HSE06 run on a-In-Sn-O (In:Sn = 9:1) containing an H_i defect, simulation cell of 153 atoms, sample ID 3, Fermi level at the conduction band bottom, energies vs. ½H2 (remark: a learned potential made the glass; the activation energy is too high, to judge by measurements on In-Ga-Zn oxides) finished: E_form,min + E_mig (long-range), charge +1 = -0.24 eV
HSE06 (relaxed in HSE06) run on interstitial H in amorphous In-Ga oxide (In:Ga = 1:1), 180-atom sample no. 8, Fermi level at the conduction band minimum, against ½H2 (remark: a learned potential made the glass; the activation energy is too high, to judge by measurements) finished: E_form,min + E_mig (long-range), charge +1 = 0.50 eV